Computed values

Calculations on the recoil ejection of O from the surface of α-cristobalite SiO2(101) with 4.9 single silanols per nm² (kick along the outward normal to the O atom, which has 2 O-Si bonds to the surface and lies 1.50 Å below the highest atom, 1.63 nm² cell at 0 K) with HSE06 on r²SCAN geometries (remark: not checked against measurements) yield an unrelaxed removal energy of neutral O (all atoms fixed) of 9.33 eV.
Calculations on the recoil ejection of SiF3 from the surface of (100) face of Si0.5Ge0.5, 2×1 reconstructed and covered with one hydrogen per dimer atom, after gaining 3.3 HF units per square nanometer (kick along the outward normal to the group SiF3 as a whole, which has 1 Si-Ge bond to the surface and whose Si lies 1.40 Å below the highest atom, 1.22 nm² cell at 0 K) with RPBE on r²SCAN geometries (remark: not checked against measurements) yield a frozen-geometry removal energy E_rem of neutral SiF3 of 2.53 eV.
Calculations on the recoil ejection of Si from the surface of bare Si(111), with adatoms and rest atoms (2×2) (kick along the outward normal to the Si atom, which has 3 Si-Si bonds to the surface and lies 0.70 Å below the highest atom, 1.54 nm² cell at 0 K) with HSE06 on r²SCAN geometries (remark: the same calculation in r2SCAN missed its lab check on differences between elements' cohesive energies) yield an unrelaxed removal energy of neutral Si (all atoms fixed) of 6.58 eV.
Calculations on the recoil ejection of N from the surface of bare GaN(10-10) surface (kick 50° from the outward normal at a random open azimuth to the N atom, which has 3 N-Ga bonds to the surface and is outermost, 0.99 nm² cell at 0 K) with r²SCAN+rVV10 on r²SCAN geometries (remark: not checked against measurements) yield an unrelaxed removal energy of neutral N (all atoms fixed) of 6.99 eV.
Calculations on the recoil ejection of F from the surface of initially bare TiN(100), then modified (N replaced by 3 F: 1.4 per nm²) (kick along the outward normal to the F atom, which has 1 F-Ti bond to the surface and is outermost, 0.71 nm² cell at 0 K) with r²SCAN+rVV10 on r²SCAN geometries (remark: not checked against measurements) yield an unrelaxed removal energy of neutral F (all atoms fixed) of 6.16 eV.
Calculations on the recoil ejection of CuBr from the surface of initially bare Cu(111), then modified (added Br: 1.5 per nm²) (kick along the outward normal to the group CuBr as a whole with ligands that it shared with its neighbours, which has 9 Cu-Cu and 2 Br-Cu bonds to the surface and whose Cu lies 2.02 Å below the highest atom, 0.66 nm² cell at 0 K) with r²SCAN+rVV10 on r²SCAN geometries (remark: the same calculation in r2SCAN missed its lab check on differences between elements' cohesive energies) yield a frozen-geometry removal energy E_rem of neutral CuBr of 5.32 eV.
With r²SCAN+rVV10 on r²SCAN geometries, we obtain for the recoil ejection of F from the surface of fluorinated monoclinic HfO2(001), with 7.6 bridging F per nm² (kick 25° from the outward normal at a random open azimuth to the F atom, which has 2 F-Hf bonds to the surface and is outermost, 1.06 nm² cell at 0 K) (remark: not checked against measurements) an unrelaxed removal energy of neutral F (all atoms fixed) of 7.41 eV.
Calculations on the recoil ejection of F from the surface of fluorinated α-Al2O3(0001), with 15.3 bridging F per nm² (kick along the outward normal to the F atom, which has 2 F-Al bonds to the surface and is outermost, 1.37 nm² cell at 0 K) with HSE06 on r²SCAN geometries (remark: not checked against measurements) yield an unrelaxed removal energy of neutral F (all atoms fixed) of 7.55 eV.
With r²SCAN, we obtain for the recoil ejection of Si(NH2) from the surface of rearranged form of amorphous Si3N4 with NH2 and NH (kick along the outward normal to the group Si(NH2) as a whole, which has 3 Si-N bonds to the surface and whose Si lies 2.25 Å below the highest atom, 1.16 nm² cell at 0 K) (remark: not checked against measurements; a learned potential made the glass) a frozen-geometry removal energy E_rem of neutral Si(NH2) of 12.22 eV.
With HSE06 on r²SCAN geometries, we obtain for the recoil ejection of O from the surface of fluorinated monoclinic ZrO2(001), with 7.5 bridging F per nm² (kick along the outward normal to the O atom, which has 2 O-Zr bonds to the surface and lies 0.22 Å below the highest atom, 1.07 nm² cell at 0 K) (remark: not checked against measurements) an unrelaxed removal energy of neutral O (all atoms fixed) of 9.09 eV.
Calculations on the recoil ejection of Br from the surface of initially clean Mo(110) with 4.8 Br atoms added per nm² (kick along the outward normal to the Br atom, which has 3 Br-Mo bonds to the surface and is outermost, 0.84 nm² cell at 0 K) with r²SCAN+rVV10 on r²SCAN geometries (remark: the same calculation in r2SCAN missed its lab check on differences between elements' cohesive energies) yield an unrelaxed removal energy of neutral Br (all atoms fixed) of 4.32 eV.
Calculations on the recoil ejection of S from the surface of single layer of MoS2 (kick along the outward normal to the S atom, which has 3 S-Mo bonds to the surface and is outermost, 1.40 nm² cell at 0 K) with r²SCAN (remark: not checked against measurements) yield an unrelaxed removal energy of neutral S (all atoms fixed) of 6.03 eV.
With PBEsol on r²SCAN geometries, we obtain for the recoil ejection of P from the surface of bare GaP(110) surface (kick along the outward normal to the P atom, which has 3 P-Ga bonds to the surface and lies 0.01 Å below the highest atom, 1.25 nm² cell at 0 K) (remark: not checked against measurements) an unrelaxed removal energy of neutral P (all atoms fixed) of 6.45 eV.
Calculations on the recoil ejection of Ge from the surface of clean Ge(100) surface with the p(2×2) buckled-dimer reconstruction (kick 25° from the outward normal at a random open azimuth to the Ge atom, which has 3 Ge-Ge bonds to the surface and is outermost, 1.28 nm² cell at 0 K) with r²SCAN+rVV10 on r²SCAN geometries (remark: the same calculation in r2SCAN missed its lab check on differences between elements' cohesive energies) yield an unrelaxed removal energy of neutral Ge (all atoms fixed) of 5.29 eV.
Calculations on the recoil ejection of Al from the surface of clean Al(100) (kick along the outward normal to the Al atom, which has 8 Al-Al bonds to the surface and is outermost, 1.27 nm² cell at 0 K) with RPBE on r²SCAN geometries (remark: the same calculation in r2SCAN missed its lab check on differences between elements' cohesive energies) yield an unrelaxed removal energy of neutral Al (all atoms fixed) of 3.66 eV.